When a cadmium-on-magnesium substitution (site 1 of 2) in hexagonal Mg$_2$La [#194] (1 in every 24 substituted) is calculated with r2SCAN+SOC, the density of states N(E) averaged over approximately E$_F$ ± 0.4 eV is 0.960 states/eV per atom. We ran r2SCAN on a vanadium-on-chromium substitution in cubic MoCr$_2$ [#227] (1 in every 16 substituted) and found that its density of states N(E) averaged over approximately E$_F$ ± 0.4 eV is 1.223 states/eV per atom. When monoclinic ScRhNiSi$_3$ [#12] is calculated with r2SCAN+rVV10, the density of states N(E) averaged over approximately E$_F$ ± 0.4 eV is 0.349 states/eV per atom. We ran r2SCAN+SOC on a neutral lanthanum self-interstitial in trigonal CaLa$_2$Te$_3$ [#164] (24-atom supercell) and found that its density of states N(E) averaged over approximately E$_F$ ± 0.4 eV is 0.562 states/eV per atom. When a lithium-on-niobium substitution in CuAu-type NbIr (1 in every 16 substituted) is calculated with HSE06, the density of states N(E) averaged over approximately E$_F$ ± 0.4 eV is 0.582 states/eV per atom. When a neutral carbon vacancy in rhombohedral Y$_8$CN$_3$ [#166] (48-atom supercell) is calculated with LDA, the density of states N(E) averaged over approximately E$_F$ ± 0.4 eV is 0.886 states/eV per atom. When triclinic In$_3$S$_4$ [#2] is calculated with BEEF-vdW, the density of states N(E) averaged over approximately E$_F$ ± 0.4 eV is 0.215 states/eV per atom. When a neutral Co vacancy in CoS2 [Pa-3] (24-atom cell) is calculated with r2SCAN, the density of states N(E) averaged over approximately E$_F$ ± 0.4 eV is 0.303 states/eV per atom, the spin polarization near the Fermi level is 98.72 %, the total spin moment m$_s$ of the cell is 5.001 μB and the maximum spin magnetic moment on a single atom is 0.850 μB. When a neutral Mn-on-Mo antisite in MoMn2Al [Fm-3m] (32-atom cell) is calculated with PBEsol, the density of states N(E) averaged over approximately E$_F$ ± 0.4 eV is 0.876 states/eV per atom, the spin polarization near the Fermi level is -43.60 %, the total spin moment m$_s$ of the cell is 10.93 μB and the maximum spin magnetic moment on a single atom is 1.655 μB. When a neutral gallium-on-vanadium antisite defect (site 2 of 2) in orthorhombic V$_3$GaN [#63] (30-atom supercell) is calculated with HSE06, the density of states N(E) averaged over approximately E$_F$ ± 0.4 eV is 0.451 states/eV per atom. We ran PBEsol on a neutral titanium-on-tungsten antisite defect in rhombohedral Ti$_2$WTa$_2$C$_5$ [#160] (40-atom supercell) and found that its density of states N(E) averaged over approximately E$_F$ ± 0.4 eV is 0.279 states/eV per atom. When orthorhombic HfTi$_3$N [#38] is calculated with r2SCAN-L, the density of states N(E) averaged over approximately E$_F$ ± 0.4 eV is 0.851 states/eV per atom. We ran WC on Y8GeSe3S3 [R-3m] and found that its density of states N(E) averaged over approximately E$_F$ ± 0.4 eV is 0.425 states/eV per atom. When an indium-on-titanium substitution in monoclinic ordered Zr$_{0.5}$Ti$_{0.5}$Te$_2$ [#10] (1 in every 4 substituted) is calculated with rev-vdW-DF2, the density of states N(E) averaged over approximately E$_F$ ± 0.4 eV is 0.442 states/eV per atom. When monoclinic ScTe$_2$ [#12] is calculated with optPBE-vdW, the density of states N(E) averaged over approximately E$_F$ ± 0.4 eV is 0.370 states/eV per atom. We ran HSE06 on monoclinic ordered Hf$_{0.75}$Ti$_{0.25}$C [#12] and found that its density of states N(E) averaged over approximately E$_F$ ± 0.4 eV is 0.102 states/eV per atom. We ran r2SCAN+D3(BJ)-ATM on V substituting for Ti in δ′-Ti2N [I41/amd] (25% V) and found that its density of states N(E) averaged over approximately E$_F$ ± 0.4 eV is 0.526 states/eV per atom. We ran LAK on orthorhombic ZrNi$_2$Si$_2$ [#69] and found that its density of states N(E) averaged over approximately E$_F$ ± 0.4 eV is 0.582 states/eV per atom. We ran MS-PBEl on an yttrium-on-zirconium substitution (site 2 of 3) in trigonal Zr$_3$TiSb$_2$As$_2$ [#156] (1 in every 12 substituted) and found that its density of states N(E) averaged over approximately E$_F$ ± 0.4 eV is 0.387 states/eV per atom. When triclinic TaW$_2$MoS$_8$ [#1] is calculated with HSE06+D3(BJ), the density of states N(E) averaged over approximately E$_F$ ± 0.4 eV is 0.181 states/eV per atom. We ran HSE06 on a zinc-on-indium substitution (site 2 of 8) in trigonal In$_8$N$_5$As$_3$ [#156] (1 in every 24 substituted) and found that its density of states N(E) averaged over approximately E$_F$ ± 0.4 eV is 0.072 states/eV per atom. When a bismuth-on-titanium substitution (14-fold site) in cubic Ti$_2$Ni [#227] (1 in every 16 substituted) is calculated with HSE06, the density of states N(E) averaged over approximately E$_F$ ± 0.4 eV is 0.647 states/eV per atom. We ran N12-SX on a molybdenum-on-iron substitution in monoclinic Hf$_5$FeSb$_2$ [#15] (1 in every 4 substituted) and found that its density of states N(E) averaged over approximately E$_F$ ± 0.4 eV is 0.586 states/eV per atom. We ran HISS on substitutional Co on the Fe site in monoclinic FeIrPt6 [No. 12] (substituted fraction x = 1/4) and found that its density of states N(E) averaged over approximately E$_F$ ± 0.4 eV is 0.429 states/eV per atom, its spin polarization near the Fermi level is -5.81 %, its total spin moment m$_s$ of the cell is 20.76 μB and its maximum spin magnetic moment on a single atom is 3.883 μB.